{"compound": "NiCu3", "space_group": "#166", "system": "Pt-for-Cu substitution (site 3 of 4), doped with 16.7% platinum", "method": "DFT (LDA)", "electronic density of states near the Fermi level (within about 0.4 eV) [states/eV per atom]": 0.764}
{"compound": "Zr3GaC2", "space_group": "#194", "method": "DFT (PBEsol)", "electronic density of states near the Fermi level (within about 0.4 eV) [states/eV per atom]": 0.298}
{"compound": "ThPt4Ge12", "space_group": "#204", "system": "Zn-for-Pt substitution, site fraction 1/8", "method": "optB88-vdW", "electronic density of states near the Fermi level (within about 0.4 eV) [states/eV per atom]": 0.388}
{"compound": "Ca2Ga2Al5", "space_group": "#123", "system": "neutral Al vacancy (12-fold site), 36-atom supercell", "method": "SOGGA", "electronic density of states near the Fermi level (within about 0.4 eV) [states/eV per atom]": 0.346}
{"compound": "PtPd8Sn2", "space_group": "#71", "method": "r²SCAN-L", "electronic density of states near the Fermi level (within about 0.4 eV) [states/eV per atom]": 0.583}
{"compound": "Sb2AsS2", "space_group": "#12", "system": "Al-for-S substitution (3-fold site), doped with 12.5% aluminum", "method": "PBEsol+D3(BJ)", "electronic density of states near the Fermi level (within about 0.4 eV) [states/eV per atom]": 0.234}
{"compound": "CaCuSb", "space_group": "#194", "system": "Sr-for-Ca substitution, site fraction 1/8", "method": "hybrid DFT (HSE06)", "electronic density of states near the Fermi level (within about 0.4 eV) [states/eV per atom]": 0.052}
{"compound": "Au2SiSb5Se6", "space_group": "#1", "system": "middle pair", "method": "BEEF-vdW", "electronic density of states near the Fermi level (within about 0.4 eV) [states/eV per atom]": 0.323}
{"compound": "PtCo5Al6", "space_group": "#65", "method": "hybrid DFT (HSE06)", "electronic density of states near the Fermi level (within about 0.4 eV) [states/eV per atom]": 0.296, "spin polarization around the Fermi energy [%]": -5.71, "maximum site-projected spin moment [μB]": 1.153}
{"compound": "LaCo4B4", "space_group": "#86", "system": "Lu-for-La substitution, site fraction 1/4", "method": "DFT (PBEsol)", "electronic density of states near the Fermi level (within about 0.4 eV) [states/eV per atom]": 0.527}
{"compound": "Zr7SnNb2C4N6", "space_group": "#1", "system": "short dopant–dopant distance", "method": "DFT (PBEsol)", "electronic density of states near the Fermi level (within about 0.4 eV) [states/eV per atom]": 0.278}
{"compound": "Ti2PdAl8", "space_group": "#123", "method": "DFT (PBEsol)", "electronic density of states near the Fermi level (within about 0.4 eV) [states/eV per atom]": 0.496}
{"compound": "Y5InAl2", "space_group": "Fmmm", "system": "neutral In vacancy, 32-atom cell", "method": "DFT (r2SCAN)", "electronic density of states near the Fermi level (within about 0.4 eV) [states/eV per atom]": 0.971}
{"compound": "pyrochlore Ca2Ru2O7", "system": "Lu-for-Ca substitution, site fraction 1/8", "method": "TM", "electronic density of states near the Fermi level (within about 0.4 eV) [states/eV per atom]": 0.614}
{"compound": "Pd4Ni2Ge2Si", "space_group": "#38", "system": "Au-for-Pd substitution (site 1 of 3), site fraction 1/16", "method": "DFT (PBEsol)", "electronic density of states near the Fermi level (within about 0.4 eV) [states/eV per atom]": 0.240}
{"compound": "Sn3AsTe2", "space_group": "#2", "system": "Se-for-Te substitution, site fraction 1/12", "method": "SOGGA", "electronic density of states near the Fermi level (within about 0.4 eV) [states/eV per atom]": 0.440}
{"compound": "Fe6AlGe", "space_group": "#123", "system": "Si-for-Ge substitution, site fraction 1/4", "method": "DFT (PBEsol)", "electronic density of states near the Fermi level (within about 0.4 eV) [states/eV per atom]": 0.721, "spin polarization around the Fermi energy [%]": -42.47, "total spin moment per cell [μB]": 52.85, "maximum site-projected spin moment [μB]": 2.316}
{"compound": "LaPdNi3B", "space_group": "#191", "system": "neutral La vacancy (18-fold site), 36-atom supercell", "method": "DFT (PBEsol)", "electronic density of states near the Fermi level (within about 0.4 eV) [states/eV per atom]": 0.398}
{"compound": "G-phase MnAl12", "system": "Pb-for-Al substitution, site fraction 1/24", "method": "DFT (r2SCAN)", "electronic density of states near the Fermi level (within about 0.4 eV) [states/eV per atom]": 0.295}
{"compound": "Y5ScAs3Te3", "space_group": "#8", "method": "WC", "electronic density of states near the Fermi level (within about 0.4 eV) [states/eV per atom]": 0.404}
{"compound": "ordered Ta0.125Nb1.875C", "space_group": "#8", "method": "DFT (PBEsol)", "electronic density of states near the Fermi level (within about 0.4 eV) [states/eV per atom]": 0.477}
{"compound": "WAl5", "space_group": "#182", "system": "La-for-W substitution, doped with 25% lanthanum", "method": "DFT (LDA)", "electronic density of states near the Fermi level (within about 0.4 eV) [states/eV per atom]": 0.316}
{"compound": "D019 WIr3", "space_group": "#194", "system": "Pd-for-W substitution, site fraction 1/6", "method": "DFT (LDA)", "electronic density of states near the Fermi level (within about 0.4 eV) [states/eV per atom]": 0.690}
{"compound": "MgY2Ag", "space_group": "Fm-3m", "method": "hybrid DFT (HSE06)", "electronic density of states near the Fermi level (within about 0.4 eV) [states/eV per atom]": 0.708}
{"compound": "Y3AsSb2", "space_group": "#69", "method": "DFT (PBEsol)", "electronic density of states near the Fermi level (within about 0.4 eV) [states/eV per atom]": 0.137, "Voigt–Reuss–Hill shear modulus [GPa]": 41.94, "polycrystalline Young's modulus (Hill) [GPa]": 104.9, "ν_VRH": 0.251, "longitudinal wave velocity of the polycrystalline aggregate [km s⁻¹]": 4.585, "shear sound speed (polycrystalline) [km s⁻¹]": 2.644}
{"compound": "CoPtSe4", "system": "Al-for-Co substitution in a sheet, site fraction 1/6", "method": "DFT (PBEsol)", "electronic density of states near the Fermi level (within about 0.4 eV) [states/eV per atom]": 0.719}
{"compound": "Mg4Zr5", "space_group": "#139", "method": "DFT (PBEsol)", "electronic density of states near the Fermi level (within about 0.4 eV) [states/eV per atom]": 1.018}
{"compound": "PdTl2F5", "space_group": "P4/mmm", "method": "DFT (PBEsol)", "electronic density of states near the Fermi level (within about 0.4 eV) [states/eV per atom]": 0.111}
{"compound": "Ca2AgCu4Ga3", "space_group": "#21", "system": "Cd-for-Ga substitution (5-fold site), site fraction 1/9", "method": "r²SCAN+SOC", "electronic density of states near the Fermi level (within about 0.4 eV) [states/eV per atom]": 0.415}
{"compound": "SrBiAs", "space_group": "#63", "system": "neutral Bi vacancy, 30-atom supercell", "method": "vdW-DF3-opt1", "remark": "doubtful: the cells may differ in a second way, such as a distortion that only some of them made, so their differences needn't come from the stated change", "electronic density of states near the Fermi level (within about 0.4 eV) [states/eV per atom]": 0.395}
{"compound": "Mn4AlSnC2", "space_group": "#187", "method": "hybrid DFT (HSE06)", "remark": "not the ground state", "electronic density of states near the Fermi level (within about 0.4 eV) [states/eV per atom]": 0.331, "spin polarization around the Fermi energy [%]": 14.89, "maximum site-projected spin moment [μB]": 3.264}
{"compound": "Mo3Al8", "space_group": "#12", "method": "WC", "electronic density of states near the Fermi level (within about 0.4 eV) [states/eV per atom]": 0.209}